DFT results

WSeTe, sheet, -1% biaxial strain in its plane by GGA-PBE (remark: doubtful) => E_vac − E_CBM 3.82 eV